Computed values

rev-vdW-DF2 gives the reaction CH3CHCHC* → CH2CHCHC* + H* on Si-terminated HfSi(210) (axes b < c < a) a stretched C-H bond length in the TS geometry (bond breaking) of 1.72 Å, a ν_imag of the transition state (magnitude, slab frozen) of 687 cm-1, a total net Bader charge of the adsorbed species in the TS geometry of -1.97 e and a ΔE_ZPE‡ for the forward reaction of -0.14 eV.